First-principles data

DFT-LDA predicts that wurtzite GaN with 16.7% Lu on the cation sublattice ((0001) film, -1% biaxial strain, Ga40Lu8N48 SQS cell, homogeneous polarization switching via the h-BN-like structure) (remark: the same calculation in r2SCAN+rVV10 missed its lab check; real films switch at far lower fields) has a forward intrinsic coercive field (maximum-slope estimate from the switching path) of 39.9 MV/cm and an ideal coercive field from the steepest point of the switching energy profile, backward of 40.5 MV/cm.
DFT-LDA gives wurtzite ZnO with 50% Mg on the cation sublattice ((0001) film, -1% biaxial strain, Zn24Mg24O48 SQS cell, homogeneous polarization switching via the h-BN-like structure) (remark: the same calculation in r2SCAN+rVV10 missed its lab check; real films switch at far lower fields) a forward intrinsic coercive field (maximum-slope estimate from the switching path) of 27.9 MV/cm and an ideal coercive field from the steepest point of the switching energy profile, backward of 27.8 MV/cm.
DFT-LDA gives wurtzite-structure AlN containing 8.33 at.% zinc and 8.33 at.% titanium relative to total cations (zero stress, single Al40Zn4Ti4N48 SQS, homogeneous polarization switching via the nonpolar h-BN-like phase) (remark: the same calculation in r2SCAN+rVV10 missed its lab check; real films switch at far lower fields) a forward intrinsic coercive field (maximum-slope estimate from the switching path) of 21.0 MV/cm and an ideal coercive field from the steepest point of the switching energy profile, backward of 20.0 MV/cm.
r2SCAN+rVV10 gives Ti-substituted Pca2₁ Hf0.5Zr0.5O2, 6.25% of cation sites (ε = +1% (biaxial), (001) film, Hf15Zr15Ti2O64 SQS supercell, uniform P reversal, spacer and polar layers trading places) (remark: this method missed its lab check; real films switch at far lower fields) a forward intrinsic coercive field (maximum-slope estimate from the switching path) of 22.9 MV/cm and an ideal coercive field from the steepest point of the switching energy profile, backward of 22.5 MV/cm.
DFT-LDA gives Ce-substituted Pca2₁ HfO2, 3.12% of cation sites (zero stress, single Hf31CeO64 SQS, homogeneous polarization switching via the tetragonal phase) (remark: the same calculation in r2SCAN+rVV10 missed its lab check; real films switch at far lower fields) a forward intrinsic coercive field (maximum-slope estimate from the switching path) of 17.9 MV/cm and an ideal coercive field from the steepest point of the switching energy profile, backward of 17.9 MV/cm.
DFT-LDA gives Sn-substituted Pca2₁ Hf0.5Zr0.5O2, 12.5% of cation sites (σ = 0, Hf14Zr14Sn4O64 SQS (one configuration), homogeneous P reversal through Pbcm, O anions traversing the metal planes) (remark: the same calculation in r2SCAN+rVV10 missed its lab check; real films switch at far lower fields) a forward intrinsic coercive field (maximum-slope estimate from the switching path) of 15.4 MV/cm and an ideal coercive field from the steepest point of the switching energy profile, backward of 15.5 MV/cm.
DFT-LDA predicts that polar o-ZrO2 with 3.12% of the cations replaced by Ca and 1.56% of the O sites left vacant as compensation ((001) layer under equibiaxial strain of -1%, one Zr31CaO63 special quasi-random cell, domain-wall-free switching through Pbcm with oxygen displaced across the cation layers) (remark: the same calculation in r2SCAN+rVV10 missed its lab check; real films switch at far lower fields) has a forward intrinsic coercive field (maximum-slope estimate from the switching path) of 16.1 MV/cm and an ideal coercive field from the steepest point of the switching energy profile, backward of 16.0 MV/cm.
GGA-PBEsol gives Ti-substituted Pca2₁ Hf0.5Zr0.5O2, 3.12% of cation sites (zero stress, single Zr16Hf15TiO64 SQS, homogeneous polarization switching via the tetragonal phase) (remark: the same calculation in r2SCAN+rVV10 missed its lab check; real films switch at far lower fields) a forward intrinsic coercive field (maximum-slope estimate from the switching path) of 13.4 MV/cm and an ideal coercive field from the steepest point of the switching energy profile, backward of 13.0 MV/cm.
r2SCAN+rVV10 predicts that polar o-Hf0.5Zr0.5O2 with 12.5% of the cations replaced by Sb and 3.12% of the O sites left vacant as compensation (all stresses relaxed to zero, one SQS model Hf14Zr14Sb4O62, homogeneous (not domain-wall) switching with polar and spacer layers swapped) (remark: this method missed its lab check; real films switch at far lower fields) has a forward intrinsic coercive field (maximum-slope estimate from the switching path) of 11.1 MV/cm and an ideal coercive field from the steepest point of the switching energy profile, backward of 5.6 MV/cm.
r2SCAN+rVV10 predicts that wurtzite AlN with 16.7% La on the cation sublattice ((0001) film, +2% biaxial strain, Al40La8N48 SQS cell, homogeneous polarization switching via the h-BN-like structure) (remark: this method missed its lab check; real films switch at far lower fields) has a forward intrinsic coercive field (maximum-slope estimate from the switching path) of 30.2 MV/cm and an ideal coercive field from the steepest point of the switching energy profile, backward of 28.7 MV/cm.
r2SCAN meta-GGA gives polar orthorhombic HfO2 (space group Pca2_1) with 3.12% of the cations replaced by Al and 3.12% by Nb (σ = 0, Hf30AlNbO64 SQS (one configuration), homogeneous P reversal through Pbcm, O anions traversing the metal planes) (remark: the same calculation in r2SCAN+rVV10 missed its lab check; real films switch at far lower fields) a forward intrinsic coercive field (maximum-slope estimate from the switching path) of 16.7 MV/cm and an ideal coercive field from the steepest point of the switching energy profile, backward of 16.4 MV/cm.
GGA-PBEsol gives polar orthorhombic ZrO2 (space group Pca2_1) with 12.5% of the cations replaced by Y and 12.5% by Ta (zero stress, single Zr24Y4Ta4O64 SQS, homogeneous polarization switching via the tetragonal phase) (remark: the same calculation in r2SCAN+rVV10 missed its lab check; real films switch at far lower fields) a forward intrinsic coercive field (maximum-slope estimate from the switching path) of 8.9 MV/cm and an ideal coercive field from the steepest point of the switching energy profile, backward of 9.9 MV/cm.
DFT-LDA gives wurtzite-structure AlN containing 16.7 at.% calcium and 8.33 at.% vanadium relative to total cations (zero stress, single Al36Ca8V4N48 SQS, homogeneous polarization switching via the nonpolar h-BN-like phase) (remark: the same calculation in r2SCAN+rVV10 missed its lab check; real films switch at far lower fields) a forward intrinsic coercive field (maximum-slope estimate from the switching path) of 22.2 MV/cm and an ideal coercive field from the steepest point of the switching energy profile, backward of 21.6 MV/cm.
DFT-LDA predicts that polar orthorhombic (Pca21) ZrO2 with Y on 6.25% of the cation sites, Si on 3.12% of the cation sites and compensating vacancies on 1.56% of the O sites (stress-free, one quasi-random Zr29Y2SiO63 cell, uniform polarization reversal with oxygen crossing the cation planes, through Pbcm) (remark: the same calculation in r2SCAN+rVV10 missed its lab check; real films switch at far lower fields) has a forward intrinsic coercive field (maximum-slope estimate from the switching path) of 18.2 MV/cm and an ideal coercive field from the steepest point of the switching energy profile, backward of 17.8 MV/cm.
r2SCAN+rVV10 gives wurtzite Al0.75Sc0.25N with 2.08% In on the cation sublattice (zero stress, single Al35Sc12InN48 SQS, homogeneous polarization switching via the nonpolar h-BN-like phase) (remark: this method missed its lab check; real films switch at far lower fields) a forward intrinsic coercive field (maximum-slope estimate from the switching path) of 18.3 MV/cm and an ideal coercive field from the steepest point of the switching energy profile, backward of 17.2 MV/cm.
r2SCAN+rVV10 gives HfO2, polar orthorhombic phase (Pca21) (stress-free, uniform polarization reversal through the tetragonal structure) (remark: this method missed its lab check; real films switch at far lower fields) a forward intrinsic coercive field (maximum-slope estimate from the switching path) of 19.5 MV/cm and an ideal coercive field from the steepest point of the switching energy profile, backward of 19.6 MV/cm.